amorphous In-Ga oxide (In:Ga = 1:5), O atom (neighbours Ga at 1.89 Å (which has 5 O), Ga at 1.96 Å (4 O), Ga at 2.02 Å (4 O), In at 2.58 Å (5 O); H at 2.29 Å; 1.7 Å from the defect) at an O vacancy holding one H (charge 0; as H on metal; the missing O was bonded to 3 Ga; nearest metals Ga at 1.7 Å, Ga at 1.8 Å, Ga at 2.2 Å, Ga at 3.4 Å and Ga at 3.5 Å) | HSE06 on r2SCAN geometries (remark: a learned potential made the glass; it may ionize in a larger cell; this form is never the stable one in HSE06) | net s spin on the atom (in its PAW sphere): 0.015 electrons | net p spin on the atom (in its PAW sphere): 0.080 electrons
amorphous In-Ga-Zn oxide (In:Ga:Zn = 1:3:2), Ga atom (neighbours O at 1.82, 1.92 and 1.96 Å; nearest metal Zn at 3.07 Å; 1.81 Å from the defect) with the most spin in its sphere at an O vacancy holding one H (charge 0; as H on metal; the missing O was bonded to 1 In, 1 Ga and 1 Zn; nearest metals Zn at 1.8 Å, Ga at 1.8 Å, In at 2.5 Å, Ga at 3.1 Å and Zn at 3.2 Å) | HSE06 on r2SCAN geometries (remark: a learned potential made the glass; this form is never the stable one in HSE06) | net s spin on the atom (in its PAW sphere): 0.148 electrons | net p spin on the atom (in its PAW sphere): 0.114 electrons | net d spin on the atom (in its PAW sphere): 0.008 electrons
a-InZnO (In:Zn = 1:1), In atom (neighbours O at 2.10, 2.15, 2.15, 2.16, 2.28 and 2.31 Å; nearest metal Zn at 2.99 Å; 3.07 Å from the defect) at interstitial H (charge 0; as H on metal; nearest metals Zn at 1.7 Å, Zn at 1.8 Å, In at 3.0 Å, In at 3.1 Å and Zn at 3.2 Å) | r²SCAN (remark: a learned potential made the glass; the structure isn't a minimum in HSE06; this form is never the stable one in HSE06) | net s spin on the atom (in its PAW sphere): -0.002 electrons | net p spin on the atom (in its PAW sphere): -0.002 electrons | net d spin on the atom (in its PAW sphere): 0.000 electrons
amorphous In-Ga-Zn oxide (In:Ga:Zn = 2:1:2), In atom (neighbours O at 2.07, 2.08, 2.14, 2.27 and 2.29 Å; nearest metal Ga at 3.00 Å; 5.42 Å from the defect) at an O vacancy (charge +1; the missing O was bonded to 2 In, 1 Ga and 1 Zn; nearest metals Ga at 1.8 Å, Zn at 1.9 Å, In at 2.7 Å, In at 2.8 Å and Zn at 3.3 Å) | r²SCAN (remark: a learned potential made the glass; this form is never the stable one in HSE06) | net s spin on the atom (in its PAW sphere): 0.001 electrons | net p spin on the atom (in its PAW sphere): 0.000 electrons | net d spin on the atom (in its PAW sphere): 0.000 electrons
a-InGaO (In:Ga = 3:1), O atom (neighbours Ga at 1.86 Å (which has 3 O), In at 2.21 Å (6 O), In at 2.27 Å (5 O); 3.04 Å from the defect) at an O vacancy (charge +1; the missing O was bonded to 2 In and 1 Ga; nearest metals Ga at 1.8 Å, In at 2.5 Å, In at 2.6 Å, Ga at 2.9 Å and In at 3.6 Å) | HSE06 on r2SCAN geometries (remark: a learned potential made the glass; it may ionize in a larger cell; this form is never the stable one in HSE06) | net s spin on the atom (in its PAW sphere): 0.005 electrons | net p spin on the atom (in its PAW sphere): 0.056 electrons
amorphous InGaZnO4 with a low mass density of 5.53 g cm⁻³, O atom (neighbours Ga at 1.86 Å (which has 4 O), In at 2.07 Å (4 O), In at 2.23 Å (6 O); 2.83 Å from the defect) at an O vacancy (charge +1; the missing O was bonded to 1 In, 1 Ga and 2 Zn; nearest metals Ga at 1.8 Å, Zn at 2.0 Å, In at 2.3 Å, Zn at 2.6 Å and Ga at 3.5 Å) | r²SCAN (remark: a learned potential made the glass; this form is never the stable one in HSE06) | net s spin on the atom (in its PAW sphere): 0.007 electrons | net p spin on the atom (in its PAW sphere): 0.058 electrons
amorphous Ga-Zn oxide (Ga:Zn = 1:1), Ga atom (neighbours O at 1.83, 1.85 and 1.87 Å; nearest metal Zn at 2.88 Å; 1.8 Å from the defect) with the most spin in its sphere at an O vacancy (charge +1; the missing O was bonded to 1 Ga and 2 Zn; nearest metals Ga at 1.8 Å, Zn at 2.1 Å, Zn at 2.2 Å, Ga at 2.9 Å and Ga at 3.3 Å) | r²SCAN (remark: a learned potential made the glass; this form is never the stable one in HSE06) | net s spin on the atom (in its PAW sphere): 0.057 electrons | net p spin on the atom (in its PAW sphere): 0.059 electrons | net d spin on the atom (in its PAW sphere): 0.019 electrons
a-GaZnO (Ga:Zn = 2:1), O atom (neighbours Ga at 1.83 Å (which has 4 O), Ga at 1.83 Å (3 O), Zn at 2.06 Å (5 O); 3.17 Å from the defect) at an O vacancy (charge +1; the missing O was bonded to 3 Ga; nearest metals Ga at 1.9 Å, Ga at 2.1 Å, Ga at 2.4 Å, Ga at 2.8 Å and Zn at 3.1 Å) | HSE06 on r2SCAN geometries (remark: a learned potential made the glass; this form is never the stable one in HSE06) | net s spin on the atom (in its PAW sphere): 0.005 electrons | net p spin on the atom (in its PAW sphere): 0.046 electrons
a-GaZnO (Ga:Zn = 5:1), O atom (neighbours Ga at 1.78 Å (which has 3 O), Ga at 1.90 Å (5 O), Ga at 2.00 Å (5 O); 3.18 Å from the defect) at an O vacancy (charge +1; the missing O was bonded to 2 Ga and 1 Zn; nearest metals Ga at 1.9 Å, Ga at 1.9 Å, Zn at 2.6 Å, Ga at 3.1 Å and Ga at 3.3 Å) | r²SCAN (remark: a learned potential made the glass; this form is never the stable one in HSE06) | net s spin on the atom (in its PAW sphere): 0.003 electrons | net p spin on the atom (in its PAW sphere): 0.062 electrons
amorphous In-Ga-Zn oxide (In:Ga:Zn = 2:1:1), In atom (neighbours O at 2.04, 2.10, 2.11 and 2.18 Å; nearest metal Zn at 2.94 Å; 2.47 Å from the defect) at an O vacancy (charge +1; the missing O was bonded to 3 In and 1 Zn; nearest metals In at 2.1 Å, Zn at 2.2 Å, In at 2.3 Å, In at 2.5 Å and Ga at 3.3 Å) | LAK on r2SCAN geometries (remark: a learned potential made the glass; it may ionize in a larger cell; this form is never the stable one in HSE06) | net s spin on the atom (in its PAW sphere): 0.009 electrons | net p spin on the atom (in its PAW sphere): 0.001 electrons | net d spin on the atom (in its PAW sphere): 0.000 electrons
amorphous In-Ga-Zn-O (In:Ga:Zn = 2:3:1), In atom (neighbours O at 2.14, 2.14, 2.14, 2.22, 2.24 and 2.32 Å; nearest metal Zn at 3.17 Å; 4.65 Å from the defect) at an O vacancy (charge +1; the missing O was bonded to 1 In, 1 Ga and 1 Zn; nearest metals Ga at 1.7 Å, Zn at 2.0 Å, In at 2.1 Å, In at 3.2 Å and Zn at 3.5 Å) | LAK on r2SCAN geometries (remark: a learned potential made the glass; this form is never the stable one in HSE06) | net s spin on the atom (in its PAW sphere): 0.002 electrons | net p spin on the atom (in its PAW sphere): 0.001 electrons | net d spin on the atom (in its PAW sphere): 0.000 electrons
amorphous In2O3, In atom (neighbours O at 2.16, 2.16, 2.17 and 2.17 Å; nearest metal In at 3.14 Å; 1.96 Å from the defect) with the most spin in its sphere at an O vacancy (charge +1; the missing O was bonded to 3 In; nearest metals In at 2.0 Å, In at 2.1 Å, In at 2.5 Å, In at 3.4 Å and In at 3.7 Å) | r²SCAN (remark: a learned potential made the glass; this form is never the stable one in HSE06) | net s spin on the atom (in its PAW sphere): 0.064 electrons | net p spin on the atom (in its PAW sphere): 0.061 electrons | net d spin on the atom (in its PAW sphere): 0.006 electrons
amorphous In-Ga-Zn-O (In:Ga:Zn = 4:1:1), In atom (neighbours O at 2.06, 2.10, 2.10, 2.14 and 2.29 Å; nearest metal Ga at 3.06 Å; 5.05 Å from the defect) at an O vacancy (charge +1; the missing O was bonded to 4 In; nearest metals In at 2.2 Å, In at 2.3 Å, In at 2.5 Å, In at 2.7 Å and Ga at 3.3 Å) | r²SCAN (remark: a learned potential made the glass; it may ionize in a larger cell; this form is never the stable one in HSE06) | net s spin on the atom (in its PAW sphere): 0.006 electrons | net p spin on the atom (in its PAW sphere): 0.003 electrons | net d spin on the atom (in its PAW sphere): 0.000 electrons
a-InGaO (In:Ga = 1:2), O atom (neighbours In at 2.08 Å (which has 5 O), In at 2.13 Å (4 O), In at 2.23 Å (6 O); 3.17 Å from the defect) at an O vacancy (charge +1; the missing O was bonded to 1 In and 2 Ga; nearest metals Ga at 1.7 Å, In at 2.1 Å, Ga at 2.5 Å, In at 3.1 Å and Ga at 3.6 Å) | LAK on r2SCAN geometries (remark: a learned potential made the glass; this form is never the stable one in HSE06) | net s spin on the atom (in its PAW sphere): 0.003 electrons | net p spin on the atom (in its PAW sphere): 0.048 electrons
amorphous In-Ga-Zn-O (In:Ga:Zn = 1:2:1), H atom (neighbours Ga at 1.58 Å (which has 3 O); nearest O at 2.45 and 2.64 Å) at an O vacancy holding one H (charge 0; as H on metal; the missing O was bonded to 2 Ga and 1 Zn; nearest metals Ga at 1.6 Å, Zn at 2.1 Å, Ga at 2.3 Å, Ga at 3.1 Å and Zn at 3.1 Å) | r²SCAN (remark: a learned potential made the glass; this form is never the stable one in HSE06) | net s spin on the atom (in its PAW sphere): 0.010 electrons
amorphous In-Ga-Zn-O (In:Ga:Zn = 5:1:6), O atom (neighbours Zn at 2.03 Å (which has 4 O), In at 2.14 Å (3 O), In at 2.17 Å (5 O), In at 2.21 Å (6 O); 3.26 Å from the defect) at an O vacancy holding one H (charge 0; as H on metal; the missing O was bonded to 2 In and 2 Zn; nearest metals In at 2.0 Å, Zn at 2.0 Å, In at 2.2 Å, Zn at 2.7 Å and Ga at 3.6 Å) | r²SCAN (remark: a learned potential made the glass; this form is never the stable one in HSE06) | net s spin on the atom (in its PAW sphere): 0.005 electrons | net p spin on the atom (in its PAW sphere): 0.044 electrons